Computed values

interface between Ni (001) and wurtzite-type ZnO (101̄0)
functional: r²SCAN+rVV10
remark: this method failed a lab check: a work of adhesion's change between two substrates
ideal work of separation (W_sep): 2.19 J/m2
interfacial work of adhesion (bounded above by 2γ of the metal): 2.19 J/m2
wetting angle θ: 104 degrees